DFT results

- tetragonal TiPd₂Sb (P4/mmm): r²SCAN computed band gap Eg 0.00 eV
- tetragonal TiTe₄ (P4/mcc): PET-OMAD-S (machine-learned potential) modulus of rigidity (Hill average) 24.13 GPa, E_Hill 58.88 GPa, c11 90.03 GPa, c12 10.39 GPa, c13 11.10 GPa, c33 71.71 GPa
- hexagonal KNbTe₂ (P6̄m2): WC+SOC (remark: doubtful) hole effective mass mh* harmonically averaged over directions 0.804 mₑ
- LiZnAsO4 (I-4): SevenNet-l3i5+D3(BJ) (machine-learned potential) bulk modulus K 57 GPa
- stannite Cu2CdGeSe4 (I-42m), -3.6% biaxial strain in the (001) plane: PET-OMAD-S (machine-learned potential) elastic strain energy 12.98 meV/atom, avg. in-plane stress (+ = tension) -2.623 GPa
- Zr4NiSi (I422): r2SCAN+rVV10 cell volume per atom 18.7 A^3/atom
- tetragonal ZrIr₂Cu (P4/mmm): LDA density of states N(E) averaged over approximately EF ± 0.2 eV 0.800 states/eV per atom, average electron speed at the Fermi level 3.270 10⁵ m/s
- Al2SeSCl2 (Pm): rVV10 cell volume per atom 24.9 A^3/atom